Computed values

compound  symmetry  system  functional  remark  result
TaW₃Mo₈  Immm, no. 71  (001) facet, slab thickness = 9.4 Å  PET-MAD-S 1.6 (machine-learned potential)  -  surface formation energy 3.46 J/m2
TaNi4Al5  P4/mmm  (101) surface, 11.2 Å film  HISS+SOC  -  WF 4.40 eV
Mo2Rh3Co3  P-6m2  neutral Mo vacancy (site 2 of 2), 24-atom cell  HSE  -  density of states within about 0.4 eV of the Fermi energy 0.436 states/eV per atom; spin polarization near the Fermi level 5.51 %; net spin magnetic moment per cell 14.87 Bohr magnetons; maximum spin magnetic moment on a single atom 2.131 Bohr magnetons
MgTa₃B₈  P6/mmm, no. 191  point defect Ag_Mg, 1-in-4 replacement  HSE  doubtful  energy of substitution 2.59 eV
SrLa₂AlO  P4/mmm, no. 123  neutral point defect Sr_Al, 30-atom supercell  GGA-PBEsol  -  density of states within about 0.4 eV of the Fermi energy 0.738 states/eV per atom
Li₂EuGeS₄  I4̄2m, no. 121  (100) facet, slab thickness = 6.5 Å  r²SCAN  -  electron affinity χ 3.73 eV
stannite-type Cu₂ZnSiTe₄  -  point defect Pt_Zn, 1-in-4 replacement  HSE  doubtful: it includes the strain energy of another functional's geometry  energy of substitution 1.54 eV
CaIrGa₄  Pmma, no. 51  point defect Hg_Ga (next to 2 Ca, 8 Ga and 2 Ir), 1-in-16 replacement  r2SCAN+SOC  doubtful: it includes the strain energy of another functional's geometry  energy of substitution 0.46 eV